Computed values

LDA predicts that magnesium substituting for aluminum (MgAl) (site 3 of 4) in Ga3Al5N8 (space group Pm) (1 in 10) (remark: doubtful: the moment doesn't fit the electron count, so bands are partly filled on this k-mesh) has a net μ_spin per cell of 0.525 Bohr magnetons and a maximum local spin moment of 0.114 Bohr magnetons.
r2SCAN gives calcium substituting for sodium (CaNa) in NaO4I (space group C2/c) (1 in 4) a cell length a of 7.497 Å, a lattice parameter b of 11.72 Å, a c-axis length of 5.302 Å, a mean dopant-site bond length (CN = 8) of 2.478 Å and a ΔV/V (per-atom volumes) of -0.205 %.
LDA gives V substituting for Ge (site 2 of 2) in SnGe3O8 (space group C2/m) (1 in 9) (remark: doubtful: it includes the strain energy of another functional's geometry) a substitutional energy of -1.9 eV.
r2SCAN+SOC gives ruthenium substituting for palladium (RuPd) in L12 PdCu3 (space group Pm-3m) (1 in 8) a DOS within ~0.4 eV of E_F of 0.480 states/eV per atom.